DFT results

HfNiAuAl (P-3m1, No. 164), neutral missing Hf atom, 32-atom supercell, referenced to the pure elements | MS-PBEl (remark: doubtful: it includes the strain energy of another functional's geometry) | formation energy E_f: 3.6 eV
Pb3SnS4 (Pm), neutral S vacancy (site 3 of 4), 32-atom cell, from the pure elements | optB88-vdW (remark: doubtful: it includes the strain energy of another functional's geometry) | formation energy E_f: 2.4 eV
PtAgCu3 (I4mm, No. 107), neutral H interstitial defect, 25-atom supercell, referenced to the pure elements | r2SCAN meta-GGA | formation energy E_f: 0.2 eV
Hf4Zr4C7N (Cm, No. 8), neutral missing C atom (site 3 of 7), 48-atom supercell, referenced to the pure elements | BEEF-vdW (remark: doubtful: it includes the strain energy of another functional's geometry) | formation energy E_f: 1.8 eV
InGa4As5 (I-4m2, No. 119), neutral missing As atom (site 2 of 3), 30-atom supercell, referenced to the pure elements | PET-OMAD-S (machine-learned potential) | formation energy E_f: 2.8 eV
Ag3Cu (P4/nmm, No. 129), neutral missing Cu atom, supercell of 32 atoms, under copper-rich conditions | DFT-LDA (remark: doubtful: it includes the strain energy of another functional's geometry) | formation energy E_f: 1.4 eV
Ge3Sb2SeTe5 (Cm, No. 8), neutral Cu interstitial defect, 33-atom supercell, referenced to the pure elements | HSE06 hybrid DFT (remark: doubtful: it includes the strain energy of another functional's geometry) | formation energy E_f: 1.1 eV
InGa4NAs4 (Cm), neutral As vacancy (site 4 of 4), 30-atom cell, from the pure elements | r2SCAN+D3(BJ) | formation energy E_f: 2.8 eV